At the PBEsol ΔSCF on r2SCAN+rVV10 geometries level, an N atom (in C4H12NSi; bonded to 2 C and Si, and to Al of the surface) of reacted SiH3(NEt2) (split into C4H12NSi (on Al and O) and H (on Al)) on bare α-Al2O3(0001) (coverage 0.73 per nm²) (remark: its lab check passed, but had no case like this; other products may be lower) shows a N 1s BE (vs. E_vac of the adsorbate-free surface, one-point calibration to experiment) of 404.58 eV.
According to harmonic transition-state theory on RPBE//rev-vdW-DF2, the reaction SiF* → F* + Si* on Si-terminated C49-TiSi2(021) (axes a < c < b) (remark: the surface itself rearranges) has a base-10 logarithm of the forward reaction rate constant in s⁻¹ at 200 °C of -1.7, a base-10 logarithm of the forward reaction rate constant in s⁻¹ at 300 °C of 0.8, a base-10 logarithm of the forward reaction rate constant in s⁻¹ at 400 °C of 2.6 and a log10 of the site-normalized backward rate constant in s⁻¹ at unit coverages, 300 °C of 3.7.
According to LDA, polar orthorhombic (Pca21) ZrO2 with Ga on 3.12% of the cation sites and Ta on 3.12% of the cation sites (stress-free, one quasi-random Zr30GaTaO64 cell, single domain, axis 1 the long one and 3 along the polarization as counted from fluorite) (remark: not checked against measurements) has a piezoelectric stress coefficient e33 of -1.87 C/m2, a piezoelectric stress coefficient e31 of -1.53 C/m2, a piezoelectric stress coefficient e32 of -1.87 C/m2, a piezoelectric stress coefficient e15 of -0.23 C/m2 and a piezoelectric stress coefficient e24 of 0.82 C/m2.
At the rev-vdW-DF2 level, the band of the umbrella of SiH3 bonded to Si (one mode per cell) at the reacting site after the step Si2H6(g) → Si2H5* + H* (at the two atoms of one dimer (bare Si and bare Ge)) on otherwise H-covered Si(001)-2×1 (2.4 nm² cell) (remark: not checked against measurements; the product may have lower forms) shows an infrared intensity per cell for polarization perpendicular to the surface of 3.0 km/mol.
At the r²SCAN level, H at a vacancy trap on the Hf sublattice of hafnium(IV) carbide in No. 225 (remark: not checked against measurements; the lone vacancy reconstructs, with host C displaced off the lattice sites) shows a base-10 logarithm of the number of vacancies per host atom needed to bind half of the hydrogen atoms at 100 °C of -29.4, a base-10 logarithm of the number of vacancies per host atom needed to bind half of the hydrogen atoms at 400 °C of -16.2 and a base-10 logarithm of the number of vacancies per host atom needed to bind half of the hydrogen atoms at 800 °C of -10.2.
According to optB88-vdW//rev-vdW-DF2, the reaction Ru(Me-amd)* → Ru* + Me-amd* on Ru(10-11) (Me-amd: N,N'-dimethylacetamidinate) (remark: this method puts whole depositions too far uphill) has a ΔE of reaction with adsorbates at infinite separation of -0.35 eV.
According to r2SCAN ΔSCF, an In atom (neighbours O at 2.04, 2.09, 2.29 and 2.44 Å; H at 1.72 Å; nearest metal Zn at 3.12 Å; 1.72 Å from the defect) at an O vacancy holding two H (charge 0; as two H on metals; the missing O was bonded to 2 In and 1 Zn; nearest metals In at 2.0 Å, Zn at 2.1 Å, In at 2.1 Å, Zn at 3.6 Å and Zn at 3.6 Å) in a-InGaZnO4 (low density, 5.53 g/cc) (remark: not checked against measurements; a learned potential made the glass) has an E_B(In 3d) − ⟨E_B(In 3d, defect-free film)⟩ of -0.20 eV.
At the DD-RSH-CAM level, Cr_i in alpha-trisilicon tetranitride (remark: a lower state may be missing; this method missed its lab check on levels) shows an emission linewidth at 300 K for electron capture by the +2 charge state of 0.71 eV.
At the RPBE ΔSCF on r2SCAN+rVV10 geometries level, a Si atom (in C6H15O3Si; bonded to 3 O, and to Ru of the surface) of reacted Si(OEt)4 (split into C6H15O3Si (on Al and Ru) and C2H5O (on Al and Ru)) on bare RuAl(110) surface (at a coverage of 1.00/nm²) (remark: not checked against measurements; other products may be lower) shows a core-level Si 2p3/2 binding-energy shift (relative to Si bonded to 4 O in gaseous Si(OEt)4, after adding the adsorbate-free surface's work function) of -1.44 eV.
According to harmonic transition-state theory on RPBE//rev-vdW-DF2, the reaction RhCp(CO)2* → Rh(cyclo[CCHCHCHCH])(CO)2* + H* on Rh(111) precovered with 12.7 H per nm² (simulation cell of 1.57 nm² in the surface plane) (remark: may be too fast, as any rise to the separated fragments isn't counted) has a base-10 logarithm of the forward reaction rate constant in s⁻¹ at 200 °C of -0.7, a base-10 logarithm of the forward reaction rate constant in s⁻¹ at 300 °C of 1.7, a base-10 logarithm of the forward reaction rate constant in s⁻¹ at 400 °C of 3.4 and a log10 of the reactive sticking coefficient at 300 °C, neglecting site blocking by the layer of -11.1.
According to r²SCAN, an H atom (neighbours Ga at 1.62 Å (which has 2 O), In at 2.08 Å (5 O), Zn at 2.25 Å (3 O); nearest O at 2.65 and 2.69 Å) at an O vacancy holding two H (charge 0; as two H on metals; the missing O was bonded to 2 In, 1 Ga and 1 Zn; nearest metals In at 1.8 Å, Ga at 2.1 Å, Zn at 2.4 Å, In at 2.4 Å and In at 3.4 Å) in a-In–Ga–Zn–O with cation ratio In:Ga:Zn = 2:3:1 (remark: such values missed their lab check, which had only other elements; a learned potential made the glass) has a ²H NMR quadrupolar coupling parameter C_Q of 0.070 MHz and an EFG asymmetry parameter η of 0.29.
At the r2SCAN+rVV10 level, a hydroxyl-terminated MgO(111) slab (13.1 bridging OH/nm²) that has adsorbed 4.4 HF/nm² (lateral cell area of 0.92 nm²) (remark: a rebuilt layer, which a real surface needn't reach) shows a broken back-bond count per simulation cell of 12.
At the optB88-vdW//rev-vdW-DF2 level, the reaction MoCl5* → MoCl4* + Cl* on Mo(110) precovered with 10.7 O per nm² (1.12 nm² cell) (remark: the same calculation in rev-vdW-DF2 missed its lab check on clean surfaces' barriers; the layer has a lower arrangement that the search missed; the layer rearranges into a higher form than its reference, and a lower one may exist; the clean surface's value is doubtful; further bonds break past the saddle) shows a coverage-induced shift of the transition-state energy from its clean-surface value, both relative to the gas phase of 4.13 eV.
At the rev-vdW-DF2 level, Au_6 on bare wz-ZnO(10-10) (most stable structure located, not reacted with the substrate) (remark: the same calculation in r2SCAN+rVV10 missed its lab check; a larger cell may hold a lower, longer shape) shows an island binding energy per atom with respect to well-separated adatoms (> 0 if bound) of 1.07 eV, an E_detach (one atom to an isolated adatom) of 1.71 eV, an energy per atom above the bulk-metal reference of 0.82 eV, an energy released per atom on forming the adsorbed cluster from free gas-phase atoms (positive if exothermic) of 2.55 eV, a splitting energy into 4-atom + 2-atom adsorbed clusters of 0.71 eV and a splitting energy into 3-atom + 3-atom adsorbed clusters of 2.02 eV.
According to rev-vdW-DF2, the elementary step CCHCHCHCC* → CCHCHCHC* + C* on Al3Sc(111) with mixed Al/Sc termination (remark: not checked against measurements; an adsorbed atom has sunk below the surface) has a ΔE of reaction with adsorbates at infinite separation of -0.54 eV.
According to LDA, Al/F co-substituted rutile TiO2 (1 Ti-site Al and 1 O-site F per 8 f.u.) ((101) layer lattice-matched by strain to IrO2, lowest in energy of the arrangements tried, space group P1, parent rutile cell axes, single domain under constant strain at 0 K) (remark: the same calculation in r2SCAN+rVV10 missed its lab check; for one orientation of the dopants; undoped rutile TiO2 comes out much too soft) has an average total (electronic + ionic) dielectric constant of 93.0, a zero-frequency dielectric constant for E ⊥ film plane of 97.4, an ε_s along a of 94.6, an ε_b(0) of 76.8 and a static dielectric constant along c of 108.
According to ωB97M-V without VV10//ωB97X-D3(BJ), gaseous InH3(AsH3) (name: (arsine)trihydridoindium) has a dipole moment of 3.44 D.
According to r2SCAN+rVV10, the band of the bend of OH bonded to Hf and Si (one mode per cell) at the reacting site after the step O-H* + HfCl4 → O-HfCl3* + HCl on hydroxylated α-cristobalite SiO2(101) (single silanols, 4.9 OH/nm²) (lateral cell size 1.6 nm²) (remark: such values missed their lab check in r2SCAN+rVV10; the product may have lower forms) has a harmonic vibrational frequency of 1136 cm-1 and a vibrational wavenumber in the harmonic approximation with hydrogen exchanged for deuterium of 870 cm-1.
At the r²SCAN level, the Σ11 (113)[1-10] symmetric tilt grain boundary in rock-salt HfN (remark: not checked against measurements) shows a separation energy of 3.00 J m⁻².
At the B3LYP-D4/C-PCM with no outer waters level, the aqueous species Co(CH5N)(H2O)5²⁺ (octahedral, quartet, ligand bound by 1 amine N; ligand, in any protonation state: methylamine) shows a Co-N(amino) bond length of 2.119 angstrom, a shortest cobalt–water bond length of 2.132 angstrom and a d_max(Co–OH2) of 2.153 angstrom.
According to ωB97M-V/SMD//B3LYP-D4, the aqueous cleavage of the Ge-Sn bond of GeH2(OH)-SnH3 (a cluster model of GeSn) by OH⁻ (3 further explicit waters, etchant at 1 mol/L, direct path with no adduct) (remark: this method missed its lab check) has a ΔG‡(25 °C, largest rise from reactants or any earlier minimum) of 77.1 kJ/mol, a per-bond log10 TST rate (rate in s⁻¹) for 1 M etchant at T = 25 °C of -0.7 and a log_10 of the per-bond second-order Eyring rate constant (M⁻¹ s⁻¹) at 25 °C in the dilute limit of -0.7.
According to optB88-vdW//r2SCAN+rVV10, the reaction O-H* + HfCp(OMe)3 → O-Hf(C5H5)(OMe)2* + MeOH (HfCp(OMe)3 = (cyclopentadienyl)trimethoxohafnium) on amorphous WO3 with 4.1 OH per nm² (a model of tungsten's native oxide) (1.46 nm² cell) (remark: not checked against measurements; one patch of a glass that a learned potential made) has a ΔE_r for forming the adsorbed products from the non-interacting reactants of -1.91 eV, a reaction energy between isolated reactants and isolated products of -1.86 eV and an E_des of the gaseous product of 0.04 eV.
At the ωB97M-V//ωB97X-D3(BJ) level, the Mn(CO)⁺ + CO dissociation channel of isolated Mn(CO)2⁺ (remark: not checked against measurements; unsure, as CCSD(T) disagrees) shows a D(0 K) of 0.98 eV.
According to CCSD(T)//ωB97X-D3(BJ), the gas-phase dissociative electron attachment e⁻ + SeHPh → SePh⁻ + H (remark: not checked against measurements) has a thermochemical reaction threshold ΔE(0 K) of 0.81 eV.
At the binary-encounter-Bethe (BEB) theory on Hartree-Fock orbitals with an ωB97M-V threshold level, gaseous C4F10 (name: decafluorobutane) (remark: not checked against measurements; its ionization threshold is unsure) shows a total ionisation cross section σ_ion for 200 eV electrons of 13.3 Å², a total ionisation cross section σ_ion for 500 eV electrons of 9.11 Å² and a total ionisation cross section σ_ion for 1000 eV electrons of 5.90 Å².
At the HISS level, oxygen-vacancy–hydrogen complex near the amorphous SiO2/amorphous InGaZnO4 interface (model no. 2) (depth in a-SiO2 = 0.5 Å, relative to interface 2) (remark: one site in one model; not checked against measurements) shows a dissociation energy for release of a free H atom, defect charge q = +1 in both initial and final states of 4.11 eV.
According to r2SCAN-D4//PBE0-D3(BJ), the gas-phase reaction InEt → InH + C2H4 (remark: not checked against measurements) has a ΔH_298K for the reaction of 107.4 kJ/mol.
At the r2SCAN with a full core hole level, an O atom (neighbours Zn at 2.01 Å (which has 4 O), Zn at 2.03 Å (4 O), In at 2.14 Å (5 O), In at 2.31 Å (4 O); 2.43 Å from the defect) at an O vacancy (charge 0; the missing O was bonded to 3 In and 1 Ga; nearest metals Ga at 1.6 Å, In at 1.9 Å, In at 2.4 Å, In at 2.4 Å and Ga at 3.5 Å) in a-In–Ga–Zn–O with cation ratio In:Ga:Zn = 2:1:2 (broadening width 1 eV, energies corrected to reproduce the experimental peak in ZnO) (remark: such values missed their lab check; a learned potential made the glass) shows a photon energy of the 5th of 5 absorption maxima at the oxygen K edge of 547.1 eV.
According to HSE06, Sn_Se defect in a free-standing InSe monolayer (remark: such values missed their lab check) has a trap level E_t − E_v (+/0) of 0.33 eV, a trap depth E_c − E_t (+/0) of 1.94 eV, an ε(+1/0) − E_vac of -6.11 eV, a trap level E_t − E_v (0/−) of 1.97 eV, a trap depth E_c − E_t (0/−) of 0.29 eV and an ε(0/-1) − E_vac of -4.46 eV.
At the r²SCAN level, an O atom (bonded to 1 Ga and 3 Zn; 3.15 Å from the defect) at interstitial H (charge +1; as a hydroxyl; nearest metals Zn at 2.4 Å, Zn at 2.4 Å, Zn at 2.6 Å, Zn at 2.8 Å and Zn at 2.8 Å) in amorphous Ga-Zn mixed oxide with a molar Ga-to-Zn ratio of 1:5 (remark: such values missed their lab check; a learned potential made the glass; includes a lasting rearrangement of the glass) shows a ¹⁷O quadrupole coupling C_Q (eQV_zz/h) of 2.03 MHz and an EFG asymmetry parameter η of 0.29.
According to ωB97M-V//ωB97X-D3(BJ), gaseous WOCl4(OH2) (name: aquatetrachlorooxotungsten) has an E(cation, optimized) − E(cation, neutral geometry) of -0.96 eV and an E(anion, optimized) − E(anion, neutral geometry) of -0.33 eV.
At the rev-vdW-DF2 level, solid Cr(acac)3 (molecular crystal, space group P21/c, 4 formula units per primitive cell) (remark: this method missed its lab check on differences between like compounds; probably too high, as the crystal has no thermal expansion or disorder) shows an entropy change on sublimation at 298 K and 1 bar of 282 J/(mol K).